{"compound": "a-InGaZnO (In:Ga:Zn = 3:2:1) with one O atom replaced by Cl", "system": "oxygen site, original nearest neighbors: Ga 1.82 Å, Zn 1.88 Å, In 2.14 Å", "method": "DD-PBE0", "remark": "a learned potential made the glass; not checked against measurements; one site in one model", "Fermi level, counted upwards from the conduction band minimum, at which the ion takes two electrons and parts into a neutral O vacancy and a distant ion (charge +1) [eV]": 0.14}
{"compound": "substitutional Cl on the O site in amorphous Ga-Zn-O (Ga:Zn = 1:1)", "system": "at an O site with original bond lengths of 1.83 and 1.88 Å (Ga–O) and 1.99 Å (Zn–O)", "method": "DD-PBE0", "remark": "a learned potential made the glass; not checked against measurements; one site in one model; includes a lasting rearrangement of the glass", "Fermi level, counted upwards from the conduction band minimum, at which the ion takes two electrons and parts into a neutral O vacancy and a distant ion (charge +1) [eV]": -0.07}
{"compound": "F on O's site in amorphous In-Ga-Zn oxide (In:Ga:Zn = 3:1:1)", "system": "at an O site originally bonded to Zn at 1.96 Å, Zn at 2.06 Å, In at 2.08 Å, Zn at 2.14 Å", "method": "DFT (r2SCAN)", "remark": "a learned potential made the glass; not checked against measurements; one site in one model", "Fermi level, counted upwards from the conduction band minimum, at which the ion takes two electrons and parts into a neutral O vacancy and a distant ion (charge +1) [eV]": 0.98}
{"compound": "substitutional F on the O site in amorphous In-Zn-O (In:Zn = 5:1)", "system": "site-averaged value", "method": "HSE06 (relaxed in HSE06)", "remark": "a learned potential made the glass; not checked against measurements; the sites that gave a value needn't be typical; some of the neutral vacancies are shallow in r2SCAN, and may ionise in a larger cell", "Fermi level, counted upwards from the conduction band minimum, at which the ion takes two electrons and parts into a neutral O vacancy and a distant ion (charge +1) [eV]": 1.09}
{"compound": "a-InGaZnO (In:Ga:Zn = 2:1:1) with one O atom replaced by Cl", "system": "O site originally coordinated by two Ga (1.86, 1.88 Å), one Zn (2.10 Å) and one In (2.14 Å)", "method": "DD-PBE0", "remark": "a learned potential made the glass; not checked against measurements; one site in one model", "Fermi level, counted upwards from the conduction band minimum, at which the ion takes two electrons and parts into a neutral O vacancy and a distant ion (charge +1) [eV]": -0.25}
{"compound": "a-InGaZnO (In:Ga:Zn = 1:2:1) with one O atom replaced by F", "system": "O site originally coordinated by three Ga atoms at 1.88, 1.93 and 1.98 Å", "method": "DFT (r2SCAN)", "remark": "a learned potential made the glass; not checked against measurements; one site in one model", "Fermi level, counted upwards from the conduction band minimum, at which the ion takes two electrons and parts into a neutral O vacancy and a distant ion (charge +1) [eV]": 1.03}
{"compound": "substitutional F on the O site in amorphous Ga-Zn-O (Ga:Zn = 5:1)", "system": "at an O site with original bond lengths of 1.84 and 1.86 Å (Ga–O) and 2.03 Å (Zn–O)", "method": "DD-PBE0", "remark": "a learned potential made the glass; not checked against measurements; one site in one model; it settled at another place or with other bonds", "Fermi level, counted upwards from the conduction band minimum, at which the ion takes two electrons and parts into a neutral O vacancy and a distant ion (charge +1) [eV]": -0.62}
{"compound": "a-InGaZnO (In:Ga:Zn = 2:1:3) with one O atom replaced by F", "system": "on O site, pre-defect bond distances to Zn/In/In = 1.89/2.05/2.12 Å", "method": "DFT (r2SCAN)", "remark": "a learned potential made the glass; not checked against measurements; one site in one model", "Fermi level, counted upwards from the conduction band minimum, at which the ion takes two electrons and parts into a neutral O vacancy and a distant ion (charge +1) [eV]": 1.13}